formula  symmetry  system  method  remark  result  measured
La3Rh4Ge4  Immm  -  vdW-DF-cx  doubtful: it includes the strain energy of another functional's geometry  formation energy -0.89 eV/atom  -
FeIr3  Pm-3m  -  PBEsol+SOC  -  magnetic moment per atom 0.00 μ_B/atom  -
Sr3Sc2O6  I4/mmm  +6.75% shear deformation between [100] and [001]  HSE06  -  calculated direct band gap 4.066 eV  -
Na2CdBr4  Cmmm  -2.25% strain along [001], no Poisson relaxation  rSCAN  -  median of the optical transition energies 8.838 eV; strain energy 2.582 meV/atom; uniaxial stress σ (positive in tension) -1.115 GPa  -
In4AlPSb4  Imm2  -  r²SCAN  doubtful: the gap is so narrow that the bands may be crossed or inverted  calculated band gap 0.13 eV  -
Mg4Zn3CdSe8  C2  -  r²SCAN  -  conduction-band effective mass 0.18 m₀  -
HfTi2Cr2N5  R-3m  -  GGA-PBEsol  not the ground state  formation energy -1.34 eV/atom  -
Cd2Pb8Se3STe6  Pm  -  GGA-PBEsol  doubtful: the cells may differ in a second way, such as a distortion that only some of them made, so their differences needn't come from the stated change  conduction-band effective mass 0.61 m₀  -
CsHgTlCl6  P312  -  mBJ  doubtful  mh* (harmonic average over directions) 6.401 m₀  -
VCrMnGe  F-43m  -  GGA-PBEsol  doubtful  VRH Poisson's ratio 0.315; longitudinal wave velocity of the polycrystalline aggregate 6.584 km s⁻¹; shear sound speed (polycrystalline) 3.419 km s⁻¹; elastic-constant Debye temperature TD 498.4 K  -
HfTaV2Ge2  P4mm  -  GGA-PBEsol  without LO-TO splitting  ω_max(Γ) 332 cm^-1  -
cobalt digermanide  P42/mnm  biaxially strained by +1% in the (001) plane  r²SCAN  -  strain along the (001) plane normal -1.064 %  -
Pb3Zn2STe4  R3m  external pressure of 3 GPa  HSE06  -  calculated band gap 0.00 eV  -
Nb2Co8NiAl  P3m1  -  GGA-PBEsol  -  formation energy -0.15 eV/atom  -
AgCu4In3  P3m1  -  r²SCAN  -  cell parameter a 3.031 Å; cell length c 17.26 Å; theoretical density 8.539 g/cc; mean nearest-neighbour distance 2.658 Å  -
zinc metastannate  I4/mcm  -  r²SCAN  -  formation energy -1.42 eV/atom  -
Al6N3As2Sb  Cm  -  SOGGA  doubtful  mean density of states in a window of roughly ±0.4 eV centred on EF 0.127 states/eV per atom  -
FeCo4Ni8  C2/m  external pressure of 2 GPa  r²SCAN  -  volume per atom 10.6 Å³/atom  -
Fe7Ir  P4/mmm  -  HSE06  -  mean density of states in a window of roughly ±0.2 eV centred on EF 0.347 states/eV per atom; electron spin polarization in an energy window around EF -33.41 %; maximum local spin moment 3.239 μB  -
AgCu5  P-3m1  -  EAM (force field)  -  volume per atom 13.0 Å³/atom  -
Ga4PAsBiSb  Pm  -  r²SCAN  -  formation energy -0.22 eV/atom  -
Ta5W2  C2/m  -0.5% biaxial strain in the (001) plane  HSE06  -  volume per atom 17.3 Å³/atom  -
BaSbO3  C2/m  -  r²SCAN  -  formation energy -2.27 eV/atom  -
RhPd8  I4/mmm  +0.75% biaxial strain in the (001) plane  PET-OMAD-S (machine-learned potential)  -  strain energy 0.634 meV/atom; average in-plane stress (tensile positive) 0.928 GPa  -
YbH4P2  I41/amd  -  HSE06  -  theoretical density 3.451 g/cc; mean nearest-neighbour distance 1.640 Å; cell parameter a 5.973 Å; cell length c 12.89 Å; mean P-site bond distance (CN = 2) 1.414 Å  -
Ti2ZrSe5Te  P3m1  -  rev-vdW-DF2  -  mean density of states in a window of roughly ±0.2 eV centred on EF 0.310 states/eV per atom  -
In8As7Sb  R3  +3% uniaxial strain along [11-20]  HSE06  -  calculated band gap 0.31 eV  -
Sb4Te3  R-3m  -  SevenNet-l3i5 (machine-learned potential)  -  elastic stiffness constant C44 19.71 GPa; VRH Poisson's ratio 0.302; longitudinal wave velocity of the polycrystalline aggregate 2.884 km s⁻¹; shear sound speed (polycrystalline) 1.537 km s⁻¹; elastic-constant Debye temperature TD 159.1 K  -
AgAuGaBO4  I-4  -  MS1  doubtful: it includes the strain energy of another functional's geometry  formation energy -1.14 eV/atom  -
Hg6Cu  R-3m  -  vdW-DF3-opt1  -  volume per atom 22.1 Å³/atom  -
wurtzite MgTe  P63mc  -  LDA  -  calculated band gap 2.45 eV  band gap 3.49 eV (β, wurtzite, direct)
As2S2Se  R3m  -  GW (G₀W₀@r2SCAN)  -  calculated direct band gap 0.933 eV  -